Calculated properties

orthorhombic CaAgAsO₄ (Cmcm); r2SCANh; calculated E_gap: 2.8 eV
B19 VPt, uniaxial strain ∥ [001]: +1.5%; DFT-r2SCAN; calculated E_gap: 0.0 eV
triclinic Ag₂GaBTeSe₃ (P1); DFT-r2SCAN; E_form: -0.3 eV/atom
hexagonal SnZnO₂ (P6₃mc); DFT-r2SCAN; electron band mass: 0.45 m₀
rhombohedral Ta₂Ni₃Ir (R-3m); DFT (LDA); E_form: -0.4 eV/atom
tetragonal NiCuZnAl (P4mm); PET-OMat-S (machine-learned potential) (remark: without LO-TO splitting); highest-frequency Γ mode without LO–TO splitting: 304 1/cm
AgAlSiS4 (I-4), +0.5% biaxial strain in the (001) plane; DFT-r2SCAN; unit cell dimension a: 5.761 Å; lattice parameter c: 9.366 Å; crystal density: 3.111 g cm⁻³; nearest-neighbor distance averaged over all atoms: 2.213 Å; minimum distance from Si to its nearest neighbors: 2.134 Å; longest Si–X distance (X = first-shell neighbor): 2.134 Å
cubic YRhPdZn (F-43m); SevenNet-0 (machine-learned potential); longitudinal wave velocity of the polycrystalline aggregate: 3.763 km s⁻¹; shear sound speed (polycrystalline): 0.756 km s⁻¹; Debye characteristic temperature from elastic data: 99.05 K
orthorhombic K₂MgBrClI₂ (Immm); r2SCAN+D4; low-frequency dielectric constant: 8
trigonal MgHgZn₂S₄ (P3m1); PET-OMat-S (machine-learned potential); E_form: -0.8 eV/atom
cubic Ru₄Al₃Ga (Im-3m); DFT-r2SCAN; E_form: -0.6 eV/atom
tetragonal Ca₂WSeO₈ (I-4); DFT-r2SCAN; VRH shear modulus G: 41.99 GPa; E_VRH: 108.9 GPa; highest zone-center phonon frequency of the computed cell: 928.6 1/cm; excess enthalpy over a mechanical mixture of I41/a CaWO₄ and I41/a CaSeO₄: -1.708 meV atom⁻¹; Hill-averaged Poisson ratio: 0.296; longitudinal wave velocity of the polycrystalline aggregate: 5.337 km s⁻¹
monoclinic BiAlPAs (Cc); DFT (LDA); E_form: -0.1 eV/atom
tetragonal YNiGe (P4/nmm); DFT-r2SCAN; phonon-limited basal-plane resistivity at 300 K: 87.09 micro-ohm cm; phonon resistivity ρph parallel to c at T = 300 K: 136.8 micro-ohm cm; electron-phonon interaction constant lambda: 0.863; electron mean free path at 300 K: 2.446 nm
NbVW2 (Fm-3m); vdW-DF-C09; V/N: 15 Å³ per atom
Bi4TeSe5 (Cm); rVV10; B0: 36 GPa
monoclinic Cd₂Zn₂SeTe₃ (Cm); DFT-PBEsol (remark: without LO-TO splitting); highest-frequency Γ mode without LO–TO splitting: 185 1/cm
hexagonal TiPdP (P-62m); DFT-PBEsol; ρ(300 K): 120 micro-ohm cm
Cs2CaMg2S4 (C2/m); DFT-PBEsol; VRH shear modulus G: 17.77 GPa; E_VRH: 44.41 GPa; Hill-averaged Poisson ratio: 0.250; longitudinal wave velocity of the polycrystalline aggregate: 4.044 km s⁻¹; shear sound speed (polycrystalline): 2.336 km s⁻¹
Ga2TeS (R3m), at 4 GPa; r2SCAN+rVV10; V/N: 24 Å³ per atom
ZrNbP2 (R3m); MACE-MPA-0 (machine-learned potential); elastic stiffness constant C44: 99.01 GPa; Hill-averaged Poisson ratio: 0.231; longitudinal wave velocity of the polycrystalline aggregate: 5.850 km s⁻¹; shear sound speed (polycrystalline): 3.461 km s⁻¹; Debye characteristic temperature from elastic data: 443.6 K
trigonal B₂Al₄P₅As (P3m1); DD-RSH-CAM; calculated smallest direct gap: 1.516 eV
orthorhombic PdInSb (Fmmm); SG4; calculated E_gap: 0.0 eV
monoclinic Ac₃LuO₆ (Cm); DFT-r2SCAN; low-frequency dielectric constant: 22